the RPA on formation and cohesion (on PBEsol's orbitals) predicts that MgCuIn in #189 has a RPA cohesive energy of 2.43 eV per atom.